Computed values

Q: What does RPBE on rescaled r²SCAN geometries give for one oxygen atom introduced into the amorphous W39Si23N38 structure (mean over cells, without zero-point energy) (remark: not checked against measurements; a cell of the glass isn't fully settled; the settled glass's own saddles weren't calculated, which makes the barrier unsure; a lower path may have been missed; for H in metallic glasses such barriers are mostly above the measured ones; a learned potential made the glass)?
A: The activation energy for permeation per atom relative to triplet O2 gas is -0.06 eV.

Q: What does PBEsol on rescaled r²SCAN geometries give for one sulfur atom introduced into the amorphous MoN structure (in one cell, at the highest saddle of the easiest endless path, with nearby atoms N 1.64, Mo 2.30, Mo 2.42, Mo 2.44, Mo 2.71, Mo 2.72 Å away, without zero-point energy) (remark: not checked against measurements; an unconverged hop may be higher; for H in metallic glasses such barriers are mostly above the measured ones; a learned potential made the glass)?
A: The activation energy for permeation per atom relative to triplet S2 gas is 2.24 eV.

Task: estimate the DFT-r2SCAN result for one fluorine atom introduced into the amorphous W4N structure (in one cell, at the highest saddle of the easiest endless path, with nearby atoms W 2.03, W 2.05, W 2.38 Å away, without zero-point energy) (remark: not checked against measurements; for H in metallic glasses such barriers are mostly above the measured ones; a learned potential made the glass).
Answer: activation energy for permeation per atom relative to F2 gas 0.06 eV

Q: What does PBEsol on rescaled r²SCAN geometries give for an extra F atom in amorphous Ru80P20 (mean over cells, without zero-point energy) (remark: not checked against measurements; leaves out a cell with no converged saddle; for H in metallic glasses such barriers are mostly above the measured ones; a learned potential made the glass)?
A: The activation energy for permeation per atom relative to F2 gas is 1.34 eV.

Q: What does DFT-r2SCAN give for one fluorine atom introduced into the amorphous Ru70Ta30 structure (in one cell, at the highest saddle of the easiest endless path, with nearby atoms Ta 2.04, Ta 2.06, Ru 2.24 Å away, without zero-point energy) (remark: not checked against measurements; for H in metallic glasses such barriers are mostly above the measured ones; a learned potential made the glass)?
A: The activation energy for permeation per atom relative to F2 gas is 0.46 eV.

Q: What does DFT-r2SCAN give for an extra C atom in amorphous Ta75Si25 (in one cell, at the highest saddle of the easiest endless path, with nearby atoms Ta 2.02, Ta 2.05, Ta 2.11, Ta 2.30, Ta 2.33 Å away, without zero-point energy) (remark: not checked against measurements; for H in metallic glasses such barriers are mostly above the measured ones; a learned potential made the glass)?
A: The activation energy of permeability per atom relative to diamond is 0.60 eV.

Task: estimate the DFT-r2SCAN result for one oxygen atom introduced into the amorphous Ru50Ti50 structure (in one cell, at the highest saddle of the easiest endless path, with nearby atoms Ti 1.92, Ti 2.00, Ti 2.02, Ru 2.11, Ru 2.19 Å away, without zero-point energy) (remark: not checked against measurements; for H in metallic glasses such barriers are mostly above the measured ones; a learned potential made the glass).
Answer: activation energy for permeation per atom relative to triplet O2 gas -2.40 eV and diffusion barrier 1.77 eV

Task: estimate the PBEsol on rescaled r²SCAN geometries result for one fluorine atom introduced into the amorphous Al60Ti40 structure (mean over cells, without zero-point energy) (remark: not checked against measurements; the chain of hops may not join up in DFT; for H in metallic glasses such barriers are mostly above the measured ones; a learned potential made the glass).
Answer: activation energy for permeation per atom relative to F2 gas -2.03 eV and diffusion barrier 1.47 eV

Q: What does PBEsol on rescaled r²SCAN geometries give for one oxygen atom introduced into the amorphous Ni60Nb40 structure (in one cell, at the highest saddle of the easiest endless path, with nearby atoms Ni 1.96, Nb 2.00, Nb 2.06, Ni 2.10, Nb 2.43 Å away, without zero-point energy) (remark: not checked against measurements; an unconverged hop may be higher; for H in metallic glasses such barriers are mostly above the measured ones; a learned potential made the glass)?
A: The activation energy for permeation per atom relative to triplet O2 gas is -1.77 eV and the diffusion barrier is 1.52 eV.

Q: What does PBEsol on rescaled r²SCAN geometries give for an extra H atom in amorphous Ti47N33O20 (in one cell, at the highest saddle of the easiest endless path, with nearby atoms Ti 1.74, N 2.31, O 2.32 Å away, without zero-point energy) (remark: not checked against measurements; for H in metallic glasses such barriers are mostly above the measured ones; a learned potential made the glass)?
A: The activation energy for permeation per atom relative to H2 gas is 1.07 eV and the diffusion barrier is 1.82 eV.

Task: estimate the PBEsol on rescaled r²SCAN geometries result for one oxygen atom introduced into the amorphous Pd80Si20 structure (in one cell, at the highest saddle of the easiest endless path, with nearby atoms Pd 2.04, Pd 2.04, Pd 2.08, Pd 2.25 Å away, without zero-point energy) (remark: not checked against measurements; for H in metallic glasses such barriers are mostly above the measured ones; a learned potential made the glass).
Answer: activation energy for permeation per atom relative to triplet O2 gas 0.71 eV and diffusion barrier 1.37 eV

Q: What does RPBE on rescaled r²SCAN geometries give for one carbon atom introduced into the amorphous Ti35Si22N43 structure (mean over cells, without zero-point energy) (remark: not checked against measurements; a cell of the glass isn't fully settled; the settled glass's own saddles weren't calculated, which makes the barrier unsure; for H in metallic glasses such barriers are mostly above the measured ones; a learned potential made the glass)?
A: The activation energy of permeability per atom relative to diamond is 2.26 eV.